First-principles data

Within r²SCAN, ordered Cd₀.₃₇₅Zn₀.₆₂₅S₀.₆₂₅Se₀.₃₇₅ [Cm, monoclinic] is found to have a unit-cell parameter a of 27.17 Å, a b-axis length of 3.976 Å and a cell length c of 6.969 Å.

Within r²SCAN, Pt₅Cu₇ [C2/m, monoclinic] is found to have a unit-cell parameter a of 8.838 Å, a b-axis length of 8.136 Å, a cell length c of 4.508 Å, a crystal density of 14.83 g/cm^3, a mean NN distance of 2.602 Å and a lattice parameter β (conventional cell) of 101.1 °.